With DFT (r2SCAN), we obtain for the (010) surface of NaO2 (space group Pnnm) (8.3 Å film) (remark: doubtful: it includes the strain energy of another functional's geometry) a surface energy per unit area of 0.42 J m-2.

Calculations on the (11-20) surface of InBPAs (space group P3m1) (3.7 Å film) with DFT-PBEsol yield a surface energy per unit area of 0.35 J m-2.

With MACE-MPA-0 (machine-learned potential), we obtain for the (101̄0) surface of Au-In-Ga compound Au₃In₂Ga₄ (space group P3̄m1) (7.7 Å thick) a surface energy per unit area of 0.64 J m-2.

Calculations on the (0001) surface of Mo-Sn compound MoSn₂ (space group P6₂22) (12.3 Å thick) with DFT-PBEsol (remark: doubtful: it includes the strain energy of another functional's geometry) yield a surface energy per unit area of 1.23 J m-2.

Calculations on the (112̄0) surface of ZrSiC₂ (space group P6₃mc) (4.9 Å thick) with revPBE (remark: doubtful: it includes the strain energy of another functional's geometry) yield a surface energy per unit area of 1.38 J m-2.

With DFT-PBE, we obtain for the (112̄0) surface of WC-type molybdenum monophosphide (6.4 Å thick) (remark: doubtful: it includes the strain energy of another functional's geometry) a surface energy per unit area of 2.36 J m-2.

With SevenNet-0 (machine-learned potential), we obtain for the (100) surface of Ni-Fe compound Ni₃Fe (space group I4/mmm) (7.1 Å thick) a surface energy per unit area of 1.97 J m-2.

Calculations on the (110) surface of ScTaB₂ (scandium tantalum boride) (space group Pmn2₁) (8.4 Å thick) with PET-MAD-S 1.6 (machine-learned potential) yield a surface energy per unit area of 3.00 J m-2.

Calculations on the (100) surface of Ru₅Si₃ (ruthenium silicide) (space group Pbam) (10.4 Å thick) with PET-OMat-S (machine-learned potential) yield a surface energy per unit area of 2.42 J m-2.

Calculations on the (101) surface of SrCo₂P₂ (strontium cobalt phosphide) (space group I4/mmm) (10.6 Å thick) with PET-OMat-S (machine-learned potential) yield a surface energy per unit area of 1.05 J m-2.

Calculations on the (100) surface of Fe-Co-Ni compound FeCoNi (space group I4mm) (3.7 Å thick) with DFT-PBEsol yield a surface energy per unit area of 2.78 J m-2.

With DFT-PBEsol, we obtain for the (110) surface of Zr₂CN (space group P4/mmm) (6.9 Å thick) a surface energy per unit area of 1.68 J m-2.

Calculations on the (110) surface of rock-salt lutetium monosulfide (space group Fm3̄m) (7.5 Å thick) with MACE-MPA-0 (machine-learned potential) yield a surface energy per unit area of 0.87 J m-2.

Calculations on the (101̄0) surface of Rh-Co compound RhCo₂ (space group P3̄m1) (11.3 Å thick) with DFT-PBE yield a surface energy per unit area of 2.22 J m-2.

Calculations on the (110) surface of thortveitite-type cadmium pyrovanadate (11.1 Å thick) with PET-MAD-S 1.6 (machine-learned potential) yield a surface energy per unit area of 0.54 J m-2.

Calculations on the (100) surface of niobium diphosphide (space group C2/m) (7.7 Å thick) with DFT-PBEsol yield a surface energy per unit area of 2.41 J m-2.